DFT results

| compound | space group | method | states at the Fermi level [per eV per atom] |
|---|---|---|---|
| FeNi | No. 59 | DFT-r2SCAN | 0.68 |
| SrLaMnO4 | No. 107 | r2SCAN+U | 0.14 |
| HfPdGe | No. 189 | DFT-r2SCAN | 0.24 |
| CuAu5Zn4 | No. 123 | DFT-r2SCAN | 0.25 |
| Y4Sc3S8 | No. 12 | DFT-r2SCAN | 0.36 |
| LaCuZn | No. 189 | DFT-r2SCAN | 0.82 |
| Mn5Rh6Al | No. 71 | DFT-r2SCAN | 0.47 |
| VFePdPt | I-4m2 | DFT-r2SCAN | 0.63 |
| CeRhGe3 | No. 107 | DFT-r2SCAN | 0.33 |
| Ag2CuGeSe4 | No. 82 | DFT-r2SCAN | 0.79 |
| Zr2MoGa | P4/mmm | DFT-r2SCAN | 0.58 |
| YPd3Au3 | No. 148 | DFT-r2SCAN | 0.38 |
| Cs2UNpS4 | No. 10 | r2SCAN+rVV10 | 0.17 |
| SrYPt2As2 | P63/mmc | DFT-r2SCAN | 0.30 |
| Tb5NiPb3 | P63/mcm | DFT-r2SCAN | 0.78 |
| Y6Ni2N | No. 14 | DFT-r2SCAN | 0.98 |
| Sr2Ni3AgAs4 | No. 115 | DFT-r2SCAN | 0.35 |
| Sr12P5N2 | No. 12 | r2SCAN+rVV10 | 0.19 |
| Sc10Ga3As3 | No. 189 | DFT-r2SCAN | 0.45 |
| La3BiS2 | No. 164 | r2SCAN+rVV10 | 0.43 |
| NaYCu2P2 | No. 164 | DFT-r2SCAN | 0.12 |
| SrNiRh2Ga4 | No. 166 | DFT-r2SCAN | 0.44 |
| YGa6Al5 | No. 65 | DFT-r2SCAN | 0.40 |
| HfW3Fe8 | No. 156 | DFT-r2SCAN | 0.85 |